First-principles data

- ordered Hf0.5Ti0.5NiSn [Pmn2_1], As_Sn defect (next to 4 Hf, 4 Ni and 2 Ti), substitution level 1/8: PBE lattice constant a 4.247 Å, lattice constant b 8.492 Å, lattice constant c 6.014 Å, mean distance from the doped site to its 10 nearest neighbours 2.804 Å, change in volume per atom -1.644 %